B4Ru4Y (space group I4_1/acd) by PBEsol → electron phonon coupling lambda 0.69, three lowest branches share of lambda 6 %, superconducting temperature 6.3 K, superconducting temperature anisotropic 7.7 K, superconducting temperature by McMillan's formula 7.2 K, superconducting temperature by Allen and Dynes formula 7.4 K [measured: superconducting temperature = 1.4 K (tI72 (B4LuRu4 type))]
ordered In0.25Al0.75As (space group P-43m) by r2SCAN → band gap at 300 K in r2SCAN 1.70 eV
As2Ca3O8 (space group R-3m) by r2SCAN → percent change of axes for 1 percent of volume (a) 0.42, percent change of axes for 1 percent of volume (c) 0.17
Al2Cs2O9P2 (space group P-1), electrons as charge carriers by r2SCAN+SOC → Seebeck coefficient at 900 K (doping 1e+18 per cm³) -537 μV/K, Seebeck coefficient at 900 K (doping 1e+19 per cm³) -340 μV/K, Seebeck coefficient at 900 K (doping 1e+20 per cm³) -158 μV/K
CaNa2O8S2 (space group C2/c), electrons as charge carriers by r2SCAN+SOC → Seebeck coefficient at 900 K (doping 1e+18 per cm³) -557 μV/K, Seebeck coefficient at 900 K (doping 1e+19 per cm³) -360 μV/K, Seebeck coefficient at 900 K (doping 1e+20 per cm³) -174 μV/K
Ge3Se4Sn (space group Pm) by r2SCAN+rVV10 and r2SCAN → strongest infrared line 144 cm-1, strongest infrared line's intensity 515 km/mol, total infrared intensity 2523 km/mol, highest polar longitudinal frequency 232 cm-1
Ge2In6O9Pt (space group Fm-3m), holes by HSE06+SOC → Seebeck coefficient at 300 K (doping 1e+18 per cm³) 700 μV/K, Seebeck coefficient at 300 K (doping 1e+19 per cm³) 502 μV/K, Seebeck coefficient at 300 K (doping 1e+20 per cm³) 308 μV/K, Seebeck coefficient at 300 K (doping 1e+21 per cm³) 138 μV/K
Ag3F3MoO3 (space group R3) by r2SCAN → highest phonon frequency 863 cm-1, highest longitudinal phonon frequency at gamma 862 cm-1
BiSbSr2Zn (space group Cmc2_1), temperature: 300 K by r2SCAN+rVV10 → lattice thermal conductivity (a) 1.5 W/(m K), lattice thermal conductivity (b) 0.83 W/(m K), lattice thermal conductivity (c) 1.1 W/(m K)
BaRu6O12 (space group P4/n), at 600 K by r2SCAN (remark: metallic, and in good metals electrons carry most of the heat; the lattice part leaves out scattering by electrons, so may be too high) → lattice thermal conductivity (a) 2.1 W/(m K), lattice thermal conductivity (b) 2.1 W/(m K), lattice thermal conductivity (c) 5.0 W/(m K)
CuInSn (space group F-43m) by PBEsol+SOC → superconducting temperature at other mu star (0.10) 0.41 K, superconducting temperature at other mu star (0.16) 0.00 K
Be2SSe (space group I-42d) by r2SCAN → electronic permittivity 5.29, ionic permittivity 2.03, refractive index 2.30, birefringence 0.001, reflectance below the gap 0.155, electronic polarisability 8.85 Å³ per formula unit
ClO4RbSZn (space group P2_1/c) by r2SCAN → nearest neighbours (S–O) 1.45 Å, nearest neighbours (Zn–O) 1.95 Å, nearest neighbours (Zn–Cl) 2.19 Å, nearest neighbours (Rb–O) 2.91 Å
alpha-Ga2MnS4 by r2SCAN → rms displacement along one axis at 0 K (Mn) 0.054 Å, rms displacement along one axis at 0 K (Ga) 0.044 Å, rms displacement along one axis at 0 K (S) 0.053 Å
CuNb2O6 (space group P-1) by HSE06 → electronic permittivity 4.45, refractive index 2.11, birefringence 0.256, reflectance below the gap 0.127, electronic polarisability 14.3 Å³ per formula unit
Bi2Ca4Te (space group I-42d), holes by HSE06+SOC → highest power factor over relaxation time (300 K) 2.9 ×10¹⁰ W/(m K² s), highest power factor over relaxation time (600 K) 9.1 ×10¹⁰ W/(m K² s), highest power factor over relaxation time (900 K) 16 ×10¹⁰ W/(m K² s)
MgZnSe2 (space group Pmn21), holes by r2SCAN+SOC → highest power factor over relaxation time (300 K) 6.8 ×10¹⁰ W/(m K² s), highest power factor over relaxation time (600 K) 19 ×10¹⁰ W/(m K² s), highest power factor over relaxation time (900 K) 35 ×10¹⁰ W/(m K² s)
Pd5Y3 (space group Cmcm) by r2SCAN → electron phonon coupling lambda 0.21, three lowest branches share of lambda 23 %, superconducting temperature 0.00 K, superconducting temperature anisotropic 0.00 K, Sommerfeld coefficient with phonon enhancement 7.5 mJ/(K² mol of formula units), states of both spins at Fermi level 0.33 per eV per atom
Ta2AlC MAX phase (space group P63/mmc), at 300 K by r2SCAN → median free path (heat carriers) 100 nm, median speed (heat carriers) 2.4 km/s, median lifetime (heat carriers) 44 ps
Ge2Nb2Ru3 (space group R3m), temperature: 300 K by r2SCAN → lattice thermal conductivity (a) 14 W/(m K), lattice thermal conductivity (b) 14 W/(m K), lattice thermal conductivity (c) 12 W/(m K)
MgNb3S6 (space group P6_322) by r2SCAN → highest phonon energy 52 meV
Br2PdSe6 (space group P-1), temperature: 300 K by r2SCAN+rVV10 → frequency below which heat is carried in 100 nm grains (50%) 35 cm-1, frequency below which heat is carried in 100 nm grains (90%) 102 cm-1
AgCd2GaTe4 (space group I-42m) by r2SCAN+rVV10 and r2SCAN → largest shear thickness coupling k2 0.6 %, largest clamped film e31f 0.11 C/m², largest harvesting figure 0.1 GPa
CrF6InSn (space group P3m1) by r2SCAN+U+rVV10 and HSE06 → strongest infrared line 514 cm-1, strongest infrared line's intensity 1232 km/mol, total infrared intensity 3122 km/mol, highest polar longitudinal frequency 591 cm-1